DFT results

F-doped silicon oxide (SiOF) with 7 at.% F (amorphous Si₃₆F₈O₆₈ model), reaction Si-F + HF → Si-F + HF of one molecule with one Si-F bond, at one 1.58 Å bond picked for a low transition state, with the attacked Si bonded to F at 1.58, O at 1.60, O at 1.61 and O at 1.61 Å, and the leaving F to Si at 1.58 Å, the 1st of 2 such by r²SCAN on r²SCAN+rVV10 geometries (remark: not checked against measurements; the glass is a bond-switching model) => reactant complex energy with respect to the isolated molecule and the empty glass -0.33 eV
Au₃In [Pmmn, orthorhombic], (001) surface on top, [100] current flow, single-crystal, purely diffuse surfaces, a the shorter of the a and b axes by r²SCAN + a Boltzmann size-effect model (remark: not checked against measurements; its bulk resistivity comes from a calculation that missed its lab check) => thin-film resistivity at 295 K and 5 nm thickness 16.6 uOhm cm, thin-film resistivity at 295 K and 10 nm thickness 13.0 uOhm cm, thin-film resistivity at 295 K and 20 nm thickness 11.0 uOhm cm